Q: What does r2SCAN+rVV10 give for the band of the bend of CH bonded to two C and Hf (mixed with the Si-O stretch of OH bonded to Si; the 4th highest in wavenumber of 5 such; 5 modes per cell) at the reacting site after the step O-Hf(C5H5)2Cl* + H2O → O-Hf(C5H5)2(OH)* + HCl (earlier: HfCp2Cl2 binds at O-H and loses Cl as HCl) on α-cristobalite SiO2(101) with 4.9 single silanols per nm² (1.6 nm² cell) (remark: not checked against measurements; the product may have lower forms)?
A: The infrared intensity per cell for polarization perpendicular to the surface is 32 km/mol.